Simulation summary

Ir2InGa in P4/mmm by DFT (PBEsol) => elastic constant C13 180.4 GPa, elastic constant C33 287.0 GPa, elastic constant C44 79.93 GPa, Poisson's ratio (Hill average) 0.338, longitudinal speed of sound in a polycrystal 4.562 km/s, transverse speed of sound in a polycrystal 2.257 km/s
Ti3Ta2NbRu6 in No. 107, Ti_Ru (q = 0) (site 2 of 3), 24-atom cell by r2SCAN meta-GGA => mean outward shift of the defect site's first shell of neighbours -0.010 Å, largest shift of a host atom 0.030 Å
In4AlGa3N2As6 in No. 8 by r2SCAN meta-GGA => density of states within about 0.4 eV of the Fermi level 0.046 states/eV per atom, energy of mixing from In2Al2NAs3 and In2Ga2NAs3 in the Pmm2 structure 0.699 meV/atom
SrTa2O6 in No. 123, Hf_Ta, 1 in 8 by DFT-LDA (remark: doubtful: it includes the strain energy of another functional's geometry) => substitution energy 0.8 eV
ZrTi2Fe3 in P4/mmm by DFT (PBEsol) => density of states within about 0.2 eV of the Fermi level 0.430 states/eV per atom, shear modulus (Hill average) 80.42 GPa, Young's modulus (Hill average) 212.1 GPa, elastic constant C11 357.5 GPa, elastic constant C12 98.57 GPa, elastic constant C13 121.4 GPa
Ba2MgCu3As4 in No. 115, V_As (q = 0) (site 2 of 3), 30-atom cell by r2SCAN meta-GGA => mean outward shift of the defect site's first shell of neighbours 0.171 Å, largest shift of a host atom 0.177 Å
In5GaAs5Sb in No. 8, As_i (q = 0), 36-atom cell, from the pure elements by r2SCAN meta-GGA (remark: doubtful) => formation energy 2.4 eV
Li2RaSnSe4 in No. 121 by r2SCAN meta-GGA => formation energy -1.3 eV/atom
Zn2TiO4 in No. 95 by MACE-MPA-0 (machine-learned potential) => formation energy -2.3 eV/atom; vs experiment: formation enthalpy -1649.8 kJ/mol (tetragonal, 298 K)
Mn2CoGa in F-43m, Ti substituting for Co, 12.5% Ti by AM05 (remark: doubtful) => density of states within about 0.4 eV of the Fermi level 1.053 states/eV per atom, spin polarisation near the Fermi level -20.55 %, net spin moment of the cell 55.57 μB, largest spin moment on one atom 3.133 μB
Li2CdSiTe4 in No. 121 by PET-OMAD-S (machine-learned potential) => bulk modulus 30 GPa
(100)-oriented Sc2AlSi2 surface in No. 127, 19.6 Å film by HSE06 hybrid DFT => density of states within about 0.2 eV of the Fermi level 0.340 states/eV per atom
(110)-oriented ZrMoO4 surface in No. 141, 8.8 Å film by HSE06 hybrid DFT => electron affinity 2.4 eV
Pd3Tl2S2 in No. 166, S_Tl (q = 0) (6-fold site), 28-atom cell by DFT-LDA => density of states within about 0.4 eV of the Fermi level 0.558 states/eV per atom
Ba2Ag3Al4Sn in No. 21, In_Al (site 3 of 3), 1 in 12 by r2SCAN+SOC => density of states within about 0.4 eV of the Fermi level 0.488 states/eV per atom
Hf3V2Se9Te in No. 156 by rVV10 => density of states within about 0.4 eV of the Fermi level 0.433 states/eV per atom, spin polarisation near the Fermi level 64.36 %, largest spin moment on one atom 1.333 μB
Zr3N2 in R-3c by MS1 => density of states within about 0.4 eV of the Fermi level 0.474 states/eV per atom
(100)-oriented MgZnO2 surface in No. 59, 6.0 Å film by DFT-LDA => electron affinity 3.8 eV
RuPt12Pd3 in P4/mmm, Co substituting for Pt (site 3 of 5), 1 in 24 by r2SCAN meta-GGA (remark: doubtful) => substitution energy -0.3 eV
Mg2CdZn2O5 in No. 5 by DFT (PBEsol) => calculated widest gap near the Fermi level 1.216 eV, calculated gap between filled and empty levels 1.216 eV
Mg2Sc2RhAg3 in No. 139 by PET-MAD-S 1.6 (machine-learned potential) => bulk modulus 82 GPa
(100)-oriented KAg2SbSe4 surface in No. 121, 10.5 Å film by HSE06 hybrid DFT => distance between the film's outermost nuclei 10.23 Å, shortest distance between two atoms 2.478 Å
ZnAs2 in I4122 by WC => calculated widest gap near the Fermi level 0.401 eV, calculated gap between filled and empty levels 0.401 eV; vs experiment: ZnAs2 (P21/c): band gap 0.9 eV (298 K)
TiPt3Se8 in No. 10 by r2SCAN+D3(BJ) => volume 22 Å³/atom
Al5NP3As in Imm2 by DFT (PBEsol) => calculated band gap 1.1 eV
V2Ru in No. 164, v_V (q = 0) (next to 8 V), 36-atom cell, V-rich by r2SCAN meta-GGA => formation energy 2.4 eV
TaMoS4 in No. 160, Fe_Ta, 1 in 4 by DFT-LDA (remark: doubtful: it includes the strain energy of another functional's geometry) => substitution energy 1.4 eV
CuInS2 in No. 160 by DFT-LDA => calculated gap between filled and empty levels 0.000 eV
CaMo6S8 in No. 148, P_S (next to 1 Ca and 3 Mo), 1 in 16 by SG4 => density of states within about 0.4 eV of the Fermi level 0.539 states/eV per atom
LaFeIrSi2 in I-4m2, Ca substituting for La, 1 in 5 by PET-OMAD-S (machine-learned potential) => substitution energy 0.6 eV
PtCu2 in P-3m1, (10-10) surface, 4.6 Å film by MEAM (force field) => surface energy 1.6 J/m2
In2SbSe in No. 123, Bi_In (next to 2 Sb and 4 Se), 1 in 16 by PET-MAD-S 1.6 (machine-learned potential) => substitution energy 0.4 eV